Crystal  Space group  System  Method  Result
Ge3Bi2S6  Cm  -  hybrid DFT (HSE06)  near-Fermi-level density of states (DOS, window half-width ≈ 0.4 eV) 0.145 states/eV per atom
LaPd4In2  -  (101) film, ~9 Å thick, indexed on the ordered crystal's axes, outermost In replaced by Sn  DFT (PBEsol)  mean NN distance 2.738 Å; thickness t measured between outermost atomic centres 6.775 Å; nearest-neighbour distance from a substitution site to the rest of the slab 2.734 Å
PtBi2  Pnnm  (010) surface, 10.2 Å film  r2SCAN+SOC  work function 4.28 eV
Ag5Sn  R32  -  DFT (PBEsol)  ΔHf -0.04 eV/atom